Q: What does r2SCAN+rVV10 give for RbKAg2Br4 [I222]?
A: The computed minimum vertical gap between the valence and conduction bands is 2.62 eV.